DFT results

We ran PET-MAD-S 1.6 (machine-learned potential) on the PtInAl (1 1 0) surface (F-43m) (6.6 Å film) and found that its E_surf is 1.1 J/m².